Computed values

1. Ta at the coincidence interface of Mo(110) with Si-terminated 3C-SiC(111), most stable site, one solute atom per 0.84 nm², matched at 6:5 surface cells, rotated by 19.5°, SiC strained by 2.3% and 0.2%: DFT (r2SCAN) (remark: an idealized interface, with no sites tried inside the SiC) shortest Ta-C distance from the solute 2.53 angstrom, shortest Ta-Si distance from the solute 2.61 angstrom, shortest Ta-Mo distance from the solute 2.66 angstrom, q_Bader of the Ta solute 0.81 e, Hirshfeld magnetic moment of the Ta solute 0.00 Bohr magnetons, Voronoi cell volume of the Ta solute 17.1 Å3